monoclinic PdCo3Si4 [Pm] / PET-OMat-S (machine-learned potential) / G_VRH: 81.45 GPa / polycrystalline Young's modulus (Hill): 211.6 GPa